compound; symmetry; system; theory; remark; result
HfO2/SiO2 on Si0.5Ge0.5(001) pseudomorphically strained to Si; -; mean line of the regular Hf atoms inside the amorphous HfO2 in a stack; r2SCAN ΔSCF on HSE06 geometries; "one small model of the interface; the alloy is an ordered stand-in"; Hf 4f binding-energy shift from gaseous HfF4, with the solid referenced to the VBM of Si0.5Ge0.5 and the gas to the vacuum level -7.53 eV
zinc blende Si0.5Ge0.5; F-43m; substitutional B impurity at the Si site paired with a substitutional Sb impurity at the Si site, an ordered alloy, charge 0, Cs symmetry, local vibrational mode: the 3rd highest of 3; RPBE at r2SCAN's lattice; -; harmonic frequency calculated in the 64-atom host supercell with one k-point 531 cm^-1
interstitially incorporated Ir in amorphous Sc2O3; -; charge -1, Fermi level at mid-gap, mean over cells' lowest sites; r²SCAN; "not checked against measurements; a learned potential made the glass"; "solution energy with bulk iridium as the reference state 3.90 eV; E_sol (ref. free Ir atom) -3.20 eV"
a free-standing (100) film of 6 cation layers cut from β (C2/m) Ga2O3; -; indexed on a 12.2 × 3.0 × 5.8 Å cell, 2×1 cell, with 5 H2O taken up on each face per 35 Å² cell; r2SCAN on r2SCAN+rVV10 geometries; not checked against measurements; E_rel (ref. bulk β C2/m + free H2O, T = 0 K) -168.8 meV per cation
As3≡Ga• dangling bond near the Al2O3/In0.5Ga0.5As(110) interface; -; 0.8 Å into the In0.5Ga0.5As from interface 2, the lower (110) face of In0.5Ga0.5As against Al2O3, total charge 0, reaction: Ga• + H2 → Ga-H + H; RPBE; "one path at one site in one model; may include a change elsewhere in the stack; not checked against measurements"; reaction energy ΔEr with non-interacting reactants and non-interacting products 1.77 eV
the reactant complex of the gas-phase protolysis Mo(NH2)2F4 + NH3 → Mo(NH2)3F3 + HF; -; singlet; PW6B95-D3(BJ)//ωB97X-D3(BJ); not checked against measurements; 298 K enthalpy referenced to the isolated reactants -62.6 kJ mol⁻¹
polar orthorhombic (Pca21) HfO2 with N on 1.56% of the anion sites and H on 1.56% of the anion sites; -; stress-free, Hf32O62NH cell; r2SCAN+rVV10; -; "effective number of nearest neighbors of Hf 6.8; mean Hf bond length 2.132 Å; effective number of nearest neighbors of O 3.4; mean O bond length 2.130 Å; effective number of nearest neighbors of N 4.0; mean N bond length 2.123 Å"
Si2N2O; Cmc21; Al on Si's site next to O on N's site, charge +1, spin 1/2, about C1 symmetry, nucleus: N with 2 Si at 1.76 to 1.78 Å and 1 Al at 1.90 Å, with the most spin; r2SCAN on HSE06 geometries; in a test radical the isotropic part was over 25% off the all-electron value; "a_iso(¹⁴N) 35.5 MHz; dipolar hyperfine coupling T of ¹⁴N (A∥ = A_iso + 2T) 29.0 MHz"